According to transition-state theory on rev-vdW-DF2//r2SCAN+rVV10 (no better than guessing on published processes), the initial uptake of tricarbonyl(trimethylenemethane)ruthenium after the inhibitor aniline (100 Pa; a layer with a one-molecule gap in each cell wherever it stays) on clean Ru(0001) versus NH2/NH3-terminated AlN(0001) (3:1 ratio, all topmost Al atoms capped) (precursor at 10 Pa) (remark: this method missed its lab check on sticking probabilities; first steps on ideal surfaces, not a film's selectivity; this approach missed its lab check on selectivity; uptake on AlN may be too low; uptake on Ru(0001) may be too high) has a log10(R_Ru(0001)/R_AlN) for uptake at 150 °C of 20.4, a log10(R_Ru(0001)/R_AlN) for uptake at 250 °C of 17.3 and a log10(R_Ru(0001)/R_AlN) for uptake at 350 °C of 15.1.